DFT results

Calculations on mode I cleavage on (001) in titanium dioxide [P4$_{2}$/mnm, tetragonal] (structure type: rutile, bulk interlayer distance at the cut: 1.48 Å, termination: Ti + O on each side) with PBEsol on rescaled r²SCAN geometries (remark: not checked against measurements) yield a rigid work of separation (both faces together, unrelaxed) of 5.13 J/m² and a peak traction (in rigid separation, estimated at r2SCAN's peak opening) of 38.8 GPa. With r²SCAN+rVV10 on r²SCAN geometries, we obtain for mode I cleavage on (001) in niobium phosphide [I4$_{1}$md, tetragonal] (NbAs structure, interlayer spacing of 1.91 Å at the cleavage plane before separation, one face Nb-terminated and the other P-terminated) (remark: not checked against measurements; r2SCAN probably overstates the clean faces' magnetism) a rigid work of separation (both faces together, unrelaxed) of 5.34 J/m² and a peak traction (in rigid separation, estimated at r2SCAN's peak opening) of 34.4 GPa.